| formula | symmetry | case | functional | remark | result |
|---|---|---|---|---|---|
| B diffusion along the coincidence interface of Rh(111) with bcc Ta(110) | - | 6:5 interface supercell, azimuthal rotation 19.5°, misfit strain of -0.4% and -2.4% taken up by Ta | PBEsol | the same calculation in r2SCAN missed its lab check; an idealized interface | B_i migration barrier, [-101] direction 1.69 eV; B_i migration barrier, [1-21] direction 1.69 eV |
| Fe at the fcc Cu Σ5 (310)[001] symmetric tilt GB | - | Cu-site substitution at the site of greatest compression, GB area per solute 0.81 nm² | r2SCAN | this method missed its lab check | energy change on moving the solute from a substitutional site in bulk Cu to the segregation site 0.17 eV |
| Zn-Si co-doped h-BN-like GaN (16.7% Zn, 16.7% Si of cation sites), constrained to be planar | - | εxx = εyy = +2% referred to the wurtzite phase's (0001) plane, one SQS realization, Ga32Zn8Si8N48 | HSE06 on r2SCAN+rVV10 geometries | not checked against measurements | energy relative to the wurtzite film 487.9 meV per formula unit |
| elementary step HCHO* → CH2* + O* on CO-covered Mo(110) with 12.5 preadsorbed CO per nm² | - | surface cell area 1.12 nm² | rev-vdW-DF2 | this method missed its lab check on clean surfaces' barriers; any barrier to entering the layer is left out | apparent activation barrier, referenced to the gas-phase reactant -0.08 eV |
| hexagonal La2O3(0001) hydroxylated to 10.0 OH groups per nm² | - | band of the bend of OH bonded to three La (the lower in wavenumber of 2 such; one mode per cell) at the reacting site before the step O-H* + SiMe3(NMe2) → O-SiMe3* + HNMe2, cell area 1.2 nm² | r2SCAN+rVV10 | not checked against measurements; one of several forms of this termination | infrared intensity per cell for polarization perpendicular to the surface 0.0 km/mol |
| clean Si(001)-2×1 | - | reaction GeH3SiH3(g) → GeH2SiH3* + H* (dissociative adsorption) at neighbouring atoms of two dimers in one row (bare Si and bare Si), 2.36 nm² cell | r2SCAN+rVV10 | not checked against measurements | adsorption energy prior to reaction (negative values indicate binding) -0.74 eV; reaction energy relative to the separated reactants -2.37 eV; reaction energy referenced to the separated reactants, for the most favorable site found -2.60 eV |
| RhAl (rhodium aluminide) | No. 221 | Au diffusing by the vacancy mechanism, Rh-site species + V_Rh pair, chemical-potential range cut off by elemental precipitation or spontaneous vacancies, stability against other compounds not imposed | r2SCAN | this method missed its lab check; an upper bound; diffusion in real samples may be far faster | activation energy of diffusion with equilibrium vacancies, Rh-rich 5.02 eV; activation energy of diffusion with equilibrium vacancies, Al-rich 3.24 eV |
| F/TaSi2(10-12) with Si termination, F present as an atomic layer | - | 4.9 at./nm² of F | r2SCAN+rVV10 on rescaled rev-vdW-DF2 geometries | the same calculation in rev-vdW-DF2 missed its lab check on pure metals | mean adsorption energy per F atom, F taken from gaseous HF minus ½ H2, negative if exothermic -1.37 eV |
| hydroxylated monoclinic ZrO2(-111) at 2.3 terminal OH nm⁻², 2.3 bridging OH nm⁻² and 2.3 H2O nm⁻² | - | etch step *Zr + *OH + HF(g) + H2O(g) → *Zr-F + H2O(g) + H2O(g) (HF turning OH into H2O, with H2O as the proton's relay), 1.33 nm² surface cell | r2SCAN+rVV10 | - | calculated band gap of the thin slab before the reaction step, including surface states 4.48 eV; calculated band gap Eg of the thin slab after reaction (surface states included, any gas-phase product removed) 4.43 eV |
| bare GaP(110) surface | - | etch step *GaCl + HCl(g) → *GaCl-Cl + H (on 1 P), where Cl is shared with Ga (HCl splitting its H-Cl bond; once the site has reacted with 1 HCl), 1.25 nm² surface cell | RPBE//r2SCAN+rVV10 | not checked against measurements | pre-reaction adsorption energy, negative for a bound state -0.17 eV; reaction energy from the separated reactants to the product -0.20 eV |
| reaction TiI4* + Al* → TiI3* + AlI* on Al-terminated γ-TiAl(110) precovered with 17.5 Al per nm² | - | surface cell area 1.37 nm² | optB88-vdW//rev-vdW-DF2 | the same calculation in rev-vdW-DF2 missed its lab check on clean surfaces' barriers; it binds differently on the clean surface; the clean surface's value is doubtful | change in transition-state energy from the clean surface, with both energies relative to the gas -0.93 eV |
| bare AlN(10-10) | - | band of the rock of CH3 bonded to N (mixed with the antisymmetric N-C stretch of CH3 bonded to N; the lower in wavenumber of 2 such; 12 modes per cell) at the reacting site after the step Hf(NMe2)4 → Hf(NMe2)3* + NMe2*, 0.9 nm² cell | PBEsol | the product may have lower forms | mean harmonic wavenumber weighted by IR intensity 1093 cm⁻¹ |
| gaseous Ru(Me-amd)2(NH2)2(CO) | - | Me-amd: N,N'-dimethylacetamidinate | PW6B95-D3(BJ)//ωB97X-D3(BJ) | a species has a lower, rearranged form | spin-splitting energy E(S = 1) − E(S = 0) 16.8 kJ mol⁻¹ |
| amorphous InGaZnO_x (In/Ga/Zn molar ratio 5/1/6) | - | In atom (bonded to 5 O and 1 H; to 6 O without the defect; 1.84 Å from the defect) at an O vacancy with one H 2.7 Å away (charge -1; as H on metal; the missing O was bonded to 1 In and 3 Zn; the metals nearest to the vacant site are Zn at 1.6 Å, Zn at 1.8 Å, In at 2.0 Å, Zn at 2.2 Å and Zn at 3.1 Å) | r2SCAN | not checked against measurements; a learned potential made the glass; it may ionize in a larger cell; metals trap two of the electrons, and in HSE06 such forms are almost never as stable as charge +1; without the cell's charged background, about 0.2 eV higher per unit of positive charge; with the core hole its sign may differ | In 1s binding energy shift without final-state effects, relative to the In average in the defect-free film -0.15 eV; initial-state contribution to the In 1s binding energy shift, referenced to the same atom with no defect present 0.26 eV |
| amorphous indium-zinc oxide (2:1 In:Zn) | - | In atom (bonded to 6 O at 2.11 to 2.33 Å), defect-free quenched configuration #4 | LAK on r2SCAN geometries | such values missed their lab check, which had only other elements; a learned potential made the glass | ¹¹⁵In C_Q 82 MHz |
| Dy2O3 (dysprosium oxide) | No. 206 | Ag incorporated on the Dy sublattice, site 8a, first coordination shell 6 × O, average site–O distance 2.28 Å | DD-RSH-CAM | less sure for a partly filled d or f shell; the host's gap may be too wide | acceptor level (0/1−) above Ev 2.55 eV; acceptor level (0/1−) below Ec 4.18 eV; double acceptor level (1−/2−) above Ev 3.29 eV; double acceptor level (1−/2−) below Ec 3.43 eV |
| reaction Si3H8* → SiH3SiH2* + SiH3* on Si-terminated C54-TiSi2(111) precovered with 1.7 C6H6 per nm² | - | surface cell area 1.82 nm² | rev-vdW-DF2 | not checked against measurements; a pose with a barely broken bond is lower; an adsorbed state may be short-lived; it may split as it lands | reaction energy relative to isolated adsorbed species, without coadsorbate interactions -0.59 eV |
| amorphous InGaZnO_x (In/Ga/Zn molar ratio 3/1/1) | - | Zn atom (bonded to 4 O; 2.09 Å from the defect) at an O vacancy (charge +2; the missing O was bonded to 3 In and 1 Zn; nearest metals Zn at 2.1 Å, In at 2.3 Å, In at 2.4 Å, In at 2.6 Å and Ga at 3.8 Å) | r2SCAN | not checked against measurements; a learned potential made the glass; without the cell's charged background, about 0.2 eV higher per unit of positive charge; with the core hole its sign may differ | Zn 1s binding energy shift without final-state effects, relative to the Zn average in the defect-free film 0.51 eV; initial-state contribution to the Zn 1s binding energy shift, referenced to the same atom with no defect present 0.58 eV |
| alpha-GeSe | Pnma | Sb on Se's site | HSE06 | a charge may not be stable; not checked against measurements | highest stable charge state 1 e |
| amorphous Ga-Zn oxide (Ga:Zn = 1:1) | - | O atom (bonded to 2 Ga and 2 Zn; to 2 Ga and 1 Zn without the defect; 3.93 Å from the defect) at interstitial H (charge +1; as a hydroxyl; nearest metals Ga at 2.4 Å, Ga at 2.4 Å, Zn at 2.5 Å, Zn at 2.6 Å and Zn at 2.9 Å) | HSE06 on r2SCAN geometries | such values missed their lab check; a learned potential made the glass | ¹⁷O quadrupolar coupling constant C_Q 2.66 MHz |
| amorphous GeS2 | - | one H2O molecule | rev-vdW-DF2 on r2SCAN+rVV10 geometries | not checked against measurements; a learned potential made the glass; in some cells a lower path may be missing, or what the saddle joins is unconfirmed, or the barrier is only a lower bound for its path, or one of the path's saddles is unconfirmed, so the barrier may be too low, or the top is approximate, as no saddle converged | median of ETS − E_gas for permeation over 5 cells (TS: highest point of the easiest path through the glass, gas: free-gas reference state) -0.01 eV; activation energy for diffusion, from the most stable site to the top of the easiest path through the glass (median of 5 cells) 0.50 eV |
| a-SiO2/a-InGaZnO4 stack (model 2) | - | Si atom (bonded to 4 O at 1.59 to 1.68 Å; 2.8 Å from the defect's centre; 3.6 Å into the amorphous SiO2 from the interface) at an O vacancy (charge +2; 2.9 Å into the amorphous SiO2 from the interface) in a stack | r2SCAN ΔSCF on HSE06 geometries | atoms' shifts narrowly missed their lab check; one small model of the interface; includes a wider rearrangement of the stack; atoms move off their sites; the frozen core made Si's shifts 12% too large in test molecules | Si 2p core-level shift (CLS) referenced to the same atom in the defect-free cell 0.60 eV |
| zinc-blende indium phosphide | - | Mg–P defect pair (Mg(In)–P(In)), charge 0, C1 symmetry, atom: the defect's P, with 4 P as neighbours | r2SCAN | further local modes may be missing | ωE (stiffest axis, all other atoms clamped) 302 cm⁻¹; single-atom vibrational frequency along the axis of intermediate stiffness with all other atoms frozen 287 cm⁻¹; single-atom vibrational frequency in the softest direction with all other atoms frozen 228 cm⁻¹ |
| α-Al2O3 | R-3c | Pd migration by the interstitial mechanism, path: the lowest for long-range travel, charge +2 | HSE06 | a change of spin could lower the barrier; not checked against measurements | migration barrier 3.05 eV; migration volume (positive if pressure raises the barrier) 4.6 Å^3 |